Simulation summary

The (11-20) facet of ZrTiN₂ (R-3m) (slab thickness = 4.7 Å) was studied in DFT-PBEsol, where its ⟨dNN⟩ equals 2.100 Å, its z_max − z_min of the slab's atomic positions equals 3.018 Å and its smallest interatomic separation equals 2.020 Å.
The (11-20) facet of RhCo (R-3m) (slab thickness = 7.8 Å) was studied in DFT-PBEsol, where its ⟨dNN⟩ equals 2.449 Å, its z_max − z_min of the slab's atomic positions equals 6.418 Å and its smallest interatomic separation equals 2.372 Å.
Within DFT (LDA), the (11-20) facet of ScInO₃ (R-3) (slab thickness = 10.7 Å) is found to have a ⟨dNN⟩ of 2.027 Å, a z_max − z_min of the slab's atomic positions of 9.982 Å and a smallest interatomic separation of 1.888 Å.
Within DFT-PBEsol, the (010) surface of In2AlP3 (Cc) (6.1 Å film) is found to have a ⟨dNN⟩ of 2.401 Å, a z_max − z_min of the slab's atomic positions of 4.572 Å and a smallest interatomic separation of 2.330 Å.
The (100) surface of CaMnSn (P4/nmm) (8.9 Å film) was studied in DFT-PBEsol (remark: not the ground state), where its ⟨dNN⟩ equals 2.766 Å, its z_max − z_min of the slab's atomic positions equals 6.775 Å and its smallest interatomic separation equals 2.608 Å.
Within DFT-PBEsol, the (110) surface of HfTaC2 (P4/mmm) (4.5 Å film) is found to have a ⟨dNN⟩ of 2.191 Å, a z_max − z_min of the slab's atomic positions of 2.290 Å and a smallest interatomic separation of 2.131 Å.
Within DFT-PBE, the (010) surface of TaNbAsP (Imm2) (6.8 Å film) is found to have a ⟨dNN⟩ of 2.522 Å, a z_max − z_min of the slab's atomic positions of 5.644 Å and a smallest interatomic separation of 2.475 Å.
The (11-20) surface of AlInN2 (R-3m) (9.2 Å film) was studied in DFT (LDA), where its ⟨dNN⟩ equals 2.016 Å, its z_max − z_min of the slab's atomic positions equals 7.972 Å and its smallest interatomic separation equals 1.897 Å.